First-principles data

PBE+D3(BJ) gives a two-dimensional structure of WSSe in P-3m1, No. 164 (4L) an average nearest-neighbour interatomic distance of 2.453 Å, an out-of-plane distance between the outermost atoms of 22.07 Å and a mean interlayer distance of 6.286 Å.
DFT (PBEsol) predicts that Ca4In4Sb3As in R3m, No. 160 has a formation energy of -0.57 eV atom⁻¹.
SCAN predicts that the SnGeN2(0 1 0) surface in Ima2, No. 46 (3.8 Å thick film) has a calculated bandgap of 1.04 eV.
DFT (PBEsol) predicts that the rutile VO2(1 0 0) surface (11.4 Å thick film) has a surface energy of 0.70 J/m^2.